{"compound": "Ga3GeSbAs2", "space_group": "Pmn21", "method": "r2SCAN+rVV10", "density [g/cm³]": 5.44, "energy above competing phases [meV/atom]": 27, "cohesive energy [eV/atom]": 3.44}